Relaxed structures from a DFT study of these cases:
- (1-ethyl-1,4-cyclohexadiene)(ethylbenzene)ruthenium adsorbed on bare C54-TiSi2(001)
- the reaction Ru(PhEt)(Et-chd) → Ru(PhEt)* + Et-chd* (with further changes of bonds; Ru(PhEt)(Et-chd) = (1-ethyl-1,4-cyclohexadiene)(ethylbenzene)ruthenium) on bare C54-TiSi2(001)
- the reaction Ru(PhEt)(Et-chd) → C16H21Ru* + H* (by C-H scission, with further changes of bonds; Ru(PhEt)(Et-chd) = (1-ethyl-1,4-cyclohexadiene)(ethylbenzene)ruthenium) on bare C54-TiSi2(001)

They can include metastable forms and reference structures, such as a clean host or a free molecule. Learned potentials proposed many of the starting structures, and made any amorphous part.

A slab (C16H22RuSi64Ti32), relaxed in r2SCAN+rVV10 with the first 48 atoms held:
135
Lattice="12.5473 0 0 -1.763 12.492 0 0 0 30" pbc="T T F"
Si 4.962 0.254 6
Ti 2.242 0.781 6
Si 12.07 1.307 6
Si 9.447 1.816 6
Ti 6.727 2.342 6
Si 4.008 2.869 6
Si 1.384 3.377 6
Ti 11.212 3.904 6
Si 8.493 4.43 6
Si 5.869 4.939 6
Ti 3.15 5.465 6
Si 0.43 5.992 6
Si 10.354 6.5 6
Ti 7.634 7.027 6
Si 4.915 7.553 6
Si 2.292 8.062 6
Ti -0.428 8.588 6
Si 9.4 9.115 6
Si 6.776 9.623 6
Ti 4.057 10.15 6
Si 1.338 10.676 6
Si -1.286 11.184 6
Ti 8.542 11.711 6
Si 5.822 12.238 6
Ti 0 0 8.127
Si 9.828 0.527 8.127
Si 7.204 1.035 8.127
Ti 4.485 1.562 8.127
Si 1.765 2.088 8.127
Si 11.689 2.596 8.127
Ti 8.97 3.123 8.127
Si 6.25 3.65 8.127
Si 3.627 4.158 8.127
Ti 0.907 4.684 8.127
Si 10.735 5.211 8.127
Si 8.112 5.719 8.127
Ti 5.392 6.246 8.127
Si 2.673 6.773 8.127
Si 0.049 7.281 8.127
Ti 9.877 7.808 8.127
Si 7.158 8.334 8.127
Si 4.534 8.842 8.127
Ti 1.814 9.369 8.127
Si -0.905 9.896 8.127
Si 9.019 10.404 8.127
Ti 6.299 10.93 8.127
Si 3.58 11.457 8.127
Si 0.956 11.965 8.127
Ti 7.172 4.696 10.243
Ti 3.606 7.801 10.241
Si 5.379 9.844 10.247
Si 3.593 0.495 10.26
Si 0.933 0.979 10.311
Si 8.016 2.135 10.309
Si 5.397 2.623 10.253
Ti 2.711 3.123 10.331
Si 0.011 3.612 10.297
Si 9.884 4.158 10.273
Si 4.439 5.257 10.281
Si 1.823 5.743 10.267
Ti 11.662 6.248 10.307
Si 8.932 6.803 10.261
Si 6.336 7.253 10.278
Si 0.884 8.362 10.284
Si 10.791 8.88 10.252
Ti 8.079 9.355 10.251
Si 2.774 10.354 10.296
Ti 0.044 10.918 10.256
Si 9.866 11.473 10.292
Si 7.227 11.937 10.282
Ti 4.524 12.48 10.326
Ti 10.73 1.572 10.373
Si 11.157 7.719 12.329
Si 5.103 10.986 12.35
Si 11.034 0.074 12.438
Si 5.795 1.533 12.375
Si 3.257 1.632 12.364
Si 7.679 3.495 12.422
Ti 4.86 3.942 12.375
Si 2.116 4.595 12.389
Si -0.45 4.762 12.399
Ti 9.438 5.522 12.357
Si 6.696 5.926 12.399
Si 4.026 6.578 12.44
Ti 1.292 7.052 12.41
Si 8.626 8.058 12.386
Ti 5.903 8.536 12.408
Si 3.178 8.999 12.445
Si 0.595 9.655 12.397
Ti 10.383 10.195 12.431
Si 7.622 10.669 12.39
Ti 2.408 11.697 12.425
Ti 8.426 0.748 12.454
Ti 0.449 2.193 12.477
Si -0.215 12.122 12.481
Si 10.268 3.006 12.55
Ru 0.027 0.252 14.076
C 10.301 2.412 14.42
C 9.402 1.207 14.577
H 8.316 1.44 14.568
H 3.112 11.208 14.594
H 0.64 7.261 14.726
C 11.706 2.18 14.914
H 9.865 3.284 14.943
H 1.751 12.379 14.853
H -0.218 3.076 14.952
H 6.138 11.647 15.162
C 2.618 11.889 15.311
H -0.354 11.36 15.422
C 9.755 0.17 15.467
H 10.783 7.509 15.515
H 5.107 0.172 15.562
C 0.425 7.727 15.72
C -0.976 8.23 15.712
H 7.422 10.626 15.774
C 11.973 1.184 15.884
C -1.289 9.508 15.922
H 10.216 9.815 15.897
C 6.979 11.625 15.861
C 11.037 0.106 16.026
C 1.433 8.777 16.032
H 2.472 8.459 16.075
C -0.274 10.565 16.204
C 1.136 10.06 16.252
H 0.527 6.871 16.401
C 2.209 11.07 16.541
H 0.278 1.268 16.554
H 9.496 11.8 16.726
H 3.093 10.561 16.934
H -0.516 11.088 17.142
H 1.865 11.761 17.319
C 6.466 11.839 17.288
H 7.76 0.328 17.387
H 5.727 11.079 17.55
H 7.28 11.784 18.013

A slab (C16H22RuSi64Ti32), relaxed in r2SCAN+rVV10 with the first 48 atoms held:
135
Lattice="12.5473 0 0 -1.763 12.492 0 0 0 30" pbc="T T F"
Si 4.962 0.254 6
Ti 2.242 0.781 6
Si 12.07 1.307 6
Si 9.447 1.816 6
Ti 6.727 2.342 6
Si 4.008 2.869 6
Si 1.384 3.377 6
Ti 11.212 3.904 6
Si 8.493 4.43 6
Si 5.869 4.939 6
Ti 3.15 5.465 6
Si 0.43 5.992 6
Si 10.354 6.5 6
Ti 7.634 7.027 6
Si 4.915 7.553 6
Si 2.292 8.062 6
Ti -0.428 8.588 6
Si 9.4 9.115 6
Si 6.776 9.623 6
Ti 4.057 10.15 6
Si 1.338 10.676 6
Si -1.286 11.184 6
Ti 8.542 11.711 6
Si 5.822 12.238 6
Ti 0 0 8.127
Si 9.828 0.527 8.127
Si 7.204 1.035 8.127
Ti 4.485 1.562 8.127
Si 1.765 2.088 8.127
Si 11.689 2.596 8.127
Ti 8.97 3.123 8.127
Si 6.25 3.65 8.127
Si 3.627 4.158 8.127
Ti 0.907 4.684 8.127
Si 10.735 5.211 8.127
Si 8.112 5.719 8.127
Ti 5.392 6.246 8.127
Si 2.673 6.773 8.127
Si 0.049 7.281 8.127
Ti 9.877 7.808 8.127
Si 7.158 8.334 8.127
Si 4.534 8.842 8.127
Ti 1.815 9.369 8.127
Si -0.905 9.896 8.127
Si 9.019 10.404 8.127
Ti 6.299 10.931 8.127
Si 3.58 11.457 8.127
Si 0.956 11.965 8.127
Ti 11.653 6.255 10.243
Ti 8.101 9.358 10.245
Si 5.371 9.891 10.25
Si 3.552 0.563 10.313
Si 0.914 1.039 10.257
Ti 10.759 1.56 10.349
Si 8.053 2.087 10.261
Si 5.412 2.574 10.307
Ti 2.689 3.122 10.317
Si -0.035 3.715 10.283
Si 9.877 4.205 10.252
Ti 7.191 4.688 10.308
Si 4.479 5.185 10.277
Si 1.838 5.712 10.258
Si 8.923 6.816 10.28
Si 6.315 7.29 10.257
Ti 3.603 7.808 10.312
Si 0.894 8.317 10.256
Si 10.83 8.795 10.282
Si 2.727 10.427 10.277
Ti 0.02 10.925 10.313
Si 9.88 11.41 10.255
Si 7.247 11.9 10.283
Ti 4.52 12.489 10.317
Si 2.05 4.488 12.348
Si 5.178 11.103 12.327
Si 11.289 0.01 12.397
Ti 8.673 0.776 12.356
Ti 0.311 2.348 12.351
Si 10.255 3.118 12.397
Si 7.774 3.247 12.385
Ti 9.346 5.529 12.39
Si 6.619 6.115 12.365
Si 4.086 6.348 12.384
Ti 1.417 7.028 12.397
Si 11.242 7.447 12.448
Si 8.517 8.164 12.447
Ti 5.791 8.575 12.395
Si 3.11 9.276 12.394
Si 0.577 9.475 12.366
Ti 10.413 10.085 12.391
Ti 2.255 11.769 12.447
Si -0.523 12.398 12.378
Si 5.986 1.397 12.454
Si 3.043 1.759 12.499
Ti 4.892 3.844 12.457
Si -0.492 5.074 12.477
Si 7.716 10.538 12.484
Ru 4.628 1.559 14.247
H 5.092 4.503 14.252
H 2.126 11.13 14.272
H 4.547 11.756 14.654
C 4.653 3.644 14.847
C 2.411 12.035 14.897
H 2.49 3.658 15.019
H 6.538 12.404 15.124
H 6.663 3.052 15.219
C 3.779 12.131 15.32
H 3.243 5.18 15.357
C 3.363 4.098 15.523
C 5.654 2.995 15.627
H 0.383 12.407 15.598
C 1.43 12.396 15.881
H 8.082 1.436 16.003
C 8.324 0.378 16.117
H 9.347 0.295 16.485
C 4.136 12.281 16.68
C 3.284 3.814 16.985
C 5.621 3.037 17.131
H 5.854 11.112 17.131
C 5.586 12.174 17.07
C 3.564 0.124 17.191
H 6.334 3.818 17.438
H 2.33 4.036 17.459
H 6.014 2.12 17.581
C 3.138 12.485 17.61
C 4.284 3.345 17.732
H 2.802 0.379 17.918
H 7.474 0.083 18.08
H 5.152 0.097 18.66
C 4.143 3.159 19.214
H 4.343 2.112 19.471
H 3.108 3.363 19.503
H 6.133 3.815 19.821
H 4.925 5.101 19.79
C 5.087 4.048 20.027
H 4.924 3.911 21.097
